First-principles data

rhombohedral lithium mercury nitride (Li4HgN2) (space group R-3m) by DFT-HSE06 -> calculated bandgap 1.2 eV
1T-S2Ta, +3.6% uniaxial deformation along [11-20] by HSE06+D3(BJ) -> calculated bandgap 0.0 eV